Simulation summary

compound	symmetry	case	method	remark	isotropic ¹⁷⁷Hf hyperfine coupling a [MHz]	axial ¹⁷⁷Hf hyperfine coupling b (A∥ = a + 2b) [MHz]
monoclinic hafnium oxide	P2_1/c, #14	Hf vacancy, charge +1, spin 1/2, about C1 symmetry, nucleus: Hf with 7 O at 2.02 to 2.24 Å, 4.22 Å from the atom with the most spin	DD-PBE0 on HSE06 geometries	a lower, rearranged state exists; the state is in doubt; the isotropic part lacks core polarization	32.6	4.99